First-principles data

HgTiO3 (R-3c) by r2SCAN shifted to the HSE06 gap => no(589 nm) 2.76, real part of the refractive index for E ∥ c at 589 nm 2.65
Rb2PmUTe4 (P2/m) by r2SCAN+rVV10 => electron density-of-states effective mass 0.62 m_0, effective density of states in the conduction band at 300 K 1.2e+19 cm^-3, energy separation to the next conduction band of the same spin 0.00 eV, spin splitting between the conduction band edges 0.18 eV, hole mass 3.7 m_0, density-of-states mass md* for holes 3.5 m_0
Sr2Au2In (C2/c) by r²SCAN => strontium electric field gradient (Vzz) 3.47 ×10²¹ V/m², asymmetry parameter η of the Sr EFG tensor 0.67, unsigned quadrupole coupling constant (QCC) of Sr 25.6 MHz, max. NQR freq. (Sr) 4.10 MHz, indium electric field gradient (Vzz) -1.92 ×10²¹ V/m², asymmetry parameter η of the In EFG tensor 0.91
Ag2PbSnF8 (P2/m) by r²SCAN => m*h,b 3.4 m_0, mh* along c 13 m_0
NbPdPtAl (P4mm) by r²SCAN => unscreened intraband plasma energy 5.70 eV, minimum Drude plasma frequency over polarization directions 4.75 eV, lowest-energy plasmon 16.91 eV, −ε′/ε″ (633 nm) 0.26, solar-weighted absorptance of an optically thick sample 40 %, fraction of daylight transmitted by a 10-nm-thick film 31 %
Ba8PN3Br4 (R-3m) by r2SCAN+rVV10 shifted to the HSE06 gap => no(589 nm) 2.49, real part of the refractive index for E ∥ c at 589 nm 2.44
Ca6Sb2AsP (P2_1/c) by r2SCAN+rVV10 => bulk/shear modulus ratio 1.94, speed of longitudinal sound waves 4.70 km/s, speed of sound (transverse waves) 2.59 km/s, average acoustic velocity 2.89 km/s, characteristic Debye temperature Θ 274 K, minimum lattice thermal conductivity κ_min 0.56 W/mK
TbOs2 (P6_3/mmc) by r²SCAN => unscreened intraband plasma energy 4.05 eV, minimum Drude plasma frequency over polarization directions 3.89 eV, lowest-energy plasmon 8.72 eV, −ε′/ε″ (633 nm) 0.08, solar-weighted absorptance of an optically thick sample 37 %, fraction of daylight transmitted by a 10-nm-thick film 16 %
Y2AlCrO6 (P2_1/c) by r2SCAN+U => chromium electric field gradient (Vzz) 0.78 ×10²¹ V/m², asymmetry parameter η of the Cr EFG tensor 0.47, unsigned quadrupole coupling constant (QCC) of Cr 2.84 MHz, max. NQR freq. (Cr) 1.47 MHz
teschemacherite (NH4HCO3) by HSE06 => theoretical energy gap 7.29 eV
BaNpO2(PO4)·H2O (P21/c) by r²SCAN => electron density-of-states effective mass 17 m_0, effective density of states in the conduction band at 300 K 1.8e+21 cm^-3, energy separation to the next conduction band of the same spin 0.00 eV, density-of-states mass md* for holes 23 m_0, hole effective density of states (Nv) at 300 K 2.8e+21 cm^-3, E(VB) − E(VB−1) in the spin channel of the valence-band maximum 0.00 eV
CuAgAuZn (I-4m2) by r²SCAN => E_f -0.09 eV/atom
BaCa2MgIn4 (R-3m) by r²SCAN => ρλ figure of merit along the worst transport axis 59.5 ×10⁻¹⁶ Ω m²
LiRa4Bi3O12 (Im-3m) by r2SCAN + SOC => hole-band spin splitting 0.00 meV, linear-in-k valence-band spin-splitting parameter 0.00 eV Å, spin splitting of the conduction band 0.00 meV, linear spin-splitting coefficient of the conduction band 0.00 eV Å
Ag2ZnGaS4 (I-4) by r²SCAN => bulk modulus B 69 GPa
BaCoPaO5 (C2/c) by r2SCAN+U => formation energy relative to the convex hull 92 meV per atom, crystallographic density Dx 6.34 g/cc, ΔEf with SOC -2.915 eV/atom